Calculations on Ba2AuSb [Fm-3m] with r²SCAN yield an average volume per atom of 35.3 Å³ per atom.
Calculations on a two-dimensional crystal of InCrS3 with r²SCAN yield a largest atomic spin magnetic moment of 2.943 μB.
Calculations on a sheet of PbZnTe2 [P3m1] (2 layers) with HSE06+D3 yield a theoretical electronic band gap of 1.45 eV.
With PET-MAD-S 1.6 (machine-learned potential), we obtain for Ag3Cu2Al3 [R3m, rhombohedral] (remark: without LO-TO splitting) a maximum zone-center phonon frequency (no LO-TO splitting) of 340 cm^-1.
Calculations on a (100) slab of Ir2CoZn (~9 Å thick, outermost Co replaced by Fe) with GGA-PBEsol (remark: doubtful) yield a mean nearest-neighbour distance of 2.571 angstrom, a height difference Δz between the highest and lowest atoms of 7.604 angstrom and a distance from a substituted site to the nearest host atom in the film of 2.537 angstrom.
With MACE-MPA-0 (machine-learned potential), we obtain for a neutral Cu-on-As antisite in CuAsO4 [I-4] (24-atom cell, from the pure elements) an E_form of 5.12 eV.
Calculations on the neutral Se self-interstitial (Se_i) in GeSb2Se4 [R3m, rhombohedral] (28-atom supercell, elemental reference states) with PET-OMAD-S (machine-learned potential) (remark: doubtful: it includes the strain energy of another functional's geometry) yield an E_form of 1.10 eV.
With TASK, we obtain for a (010) slab of Cu2SiS3 (thickness: approx. 11 Å, indexing: ordered cell, substitution: O for outermost S) an E_vac − E_CBM of 3.20 eV.
With r²SCAN, we obtain for Sb replacing Te (Sb_Te) (site 1 of 2) in CdZn3S2Te2 [P3m1, trigonal] (on 1 of 8 sublattice sites) a substitutional energy of 1.48 eV.
With GGA-PBEsol, we obtain for the (110) Hf3Nb2C3N2 surface [I4/mmm, tetragonal] (slab thickness = 9.0 Å) an electronic density of states near the Fermi level (within about 0.2 eV) of 0.289 states/eV per atom.
Calculations on a neutral Sc vacancy (site 1 of 2) in ScInGaN3 [P3m1] (36-atom cell) with r2SCAN+D3(BJ) (remark: doubtful: the moment doesn't fit the electron count, so bands are partly filled on this k-mesh) yield a net magnetic moment of the simulation cell (spin only) of 2.845 μB and a largest atomic spin magnetic moment of 0.712 μB.
Calculations on NaCuF3 [Pnma, orthorhombic] with GGA-PBEsol (remark: doubtful: it relaxed to a cell whose proportions differ from the given one's by over 8%) yield a modulus of rigidity (Hill average) of 27.63 GPa, a Hill-averaged Young's modulus of 73.89 GPa, a largest atomic spin magnetic moment of 0.740 μB, a ν (Hill average) of 0.337, a longitudinal wave velocity of the polycrystalline aggregate of 5.206 km/s and a vt (polycrystal) of 2.579 km/s.